Simulation summary

Sc3Ni2Zn [P4/mmm] by HSE -> E_f -0.47 eV/atom
AgBaIrH6 [F-43m] by PBEsol+D3(BJ)-ATM (remark: without LO-TO splitting) -> highest-frequency Γ mode without LO–TO splitting 2003 cm⁻¹
Ru2Cu [P63/mmc] by GGA-PBEsol -> volume per atom 13.0 A^3/atom
Al2STeSe [Cc] by r²SCAN -> Se–neighbour distance averaged over the 3 closest atoms 2.451 Å, Te–neighbour distance averaged over the 3 closest atoms 2.638 Å
CaMgSe2 [P4/mmm] by optB88-vdW -> harmonic mean of the directional hole effective masses 0.331 m0
MgHgZn2Te4 [I-42m] by GGA-PBEsol (remark: doubtful) -> average electronic part of the relative permittivity 9.103, mean long-wavelength refractive index 3.017
BeCd2Te3 [P3m1], -2.4% biaxial strain in the (0001) plane by GGA-PBEsol -> calculated lowest direct bandgap 0.893 eV
bismuth oxyselenide [I4/mmm], at 7.5 GPa by r²SCAN -> relative volume variation -7.112 %
Ga3VO7 [R3m], -1% biaxial strain in the (11-20) plane by r²SCAN+rVV10 -> E_strain 1.707 meV/atom, mean in-plane normal stress in the tension-positive convention -2.310 GPa
TiNb3 [P4/nmm] by HSEsol -> volume per atom 17.2 A^3/atom
K2SnH6 [P-3m1] by r²SCAN -> static ε_r 8.3
Rb2TeCl4I2 [I4/m] by r²SCAN -> harmonic mean of the directional hole effective masses 1.410 m0